First-principles data

| crystal | space group | functional | formation enthalpy [eV per atom] |
|---|---|---|---|
| Tl3WF6 | C2/m, monoclinic | r²SCAN+U | -2.19 |
| Sr2MgAg | P4/mmm | r2SCAN | -0.12 |
| AlSiPo | R-3m, rhombohedral | r²SCAN+rVV10 | -0.12 |
| Mg5Pt3 | C2/m, monoclinic | r2SCAN | -0.75 |
| SrZnBi2 | I4/mmm, tetragonal | r²SCAN+rVV10 | -0.54 |
| Sr2Mg3GaSn4 | P-4m2, tetragonal | r2SCAN | -0.42 |
| C5H3N3O2 | P21/c | r²SCAN+rVV10 | -0.32 |
| KPb2NpCl8 | P2/m | r²SCAN+rVV10 | -1.88 |
| Na2Pa2HfSe6 | C2/m | r²SCAN+rVV10 | -1.49 |
| CdIn6Br8 | R-3, rhombohedral | r²SCAN+rVV10 | -0.76 |
| NiHf2S4 | C2/m, monoclinic | r2SCAN | -1.44 |
| MnPtZn4 | P2_1/m, monoclinic | r2SCAN | -0.31 |
| Hf5Co4Zn | P4/mmm, tetragonal | r2SCAN | -0.37 |
| Mg2GaCr3S8 | R-3m, rhombohedral | r2SCAN | -1.18 |
| LaRh2Bi | Pnma, orthorhombic | r2SCAN | -0.58 |
| TlSm2F7 | Cmmm, orthorhombic | r2SCAN | -3.89 |
| ScCo2Sn2 | Pmmn | r2SCAN | -0.23 |
| SrVOF5 | Pbcm | r2SCAN | -3.43 |
| Sc3Ag4Zn4 | Immm, orthorhombic | r2SCAN | -0.24 |
| C5H3CuN5O2 | C2/c | r²SCAN+rVV10 | -0.09 |
| Y2ZnGa3 | Pmm2, orthorhombic | r2SCAN | -0.69 |
| K2NaRhCl6 | P-3m1, trigonal | r²SCAN+rVV10 | -1.73 |
| Ba2Ir7O18 | P-1, triclinic | r2SCAN | -1.27 |
| Zr6O | P-31m, trigonal | r2SCAN | -0.86 |